First-principles data

At the HSE06 on r2SCAN geometries (VASP) level, the H interstitial at a 3SSF(5,3) on (0001) in SiC [P63mc] (4H polytype, Zhdanov numbers counted towards the Si face, charge +1, relative to its lowest site in the bulk on the polar fault's lower-energy side) (remark: not checked against measurements; a relaxation didn't converge; uncertain by about 0.01 eV from the potential step across the fault) shows a relative energy of the site coordinated by 1 C, 2.2 Å from the fault centre towards the anion-terminated face of 0.142 eV and a relative energy of the site coordinated by 1 C, 4.7 Å from the fault centre towards the anion-terminated face of 0.075 eV.

According to r2SCAN (VASP), C_As at the (111) intrinsic stacking fault in GaAs [F-43m] (charge -1, relative to its site in the bulk on the polar fault's lower-energy side) (remark: not checked against measurements; uncertain by about 0.005 eV from the potential step across the fault) has a segregation energy E_seg (negative if favourable) in locally hexagonal stacking, 0.4 Å from the fault centre on the anion-face side of 0.064 eV, an E_seg (hexagonal stacking, 2.9 Å from the fault midplane toward the cation face) of 0.052 eV, a relative defect energy ΔE at a cubic (k) site 3.7 Å from the fault mid-plane towards the anion-polar face of 0.015 eV and a relative defect energy ΔE at a cubic (k) site 10.2 Å from the fault mid-plane towards the anion-polar face of 0.000 eV.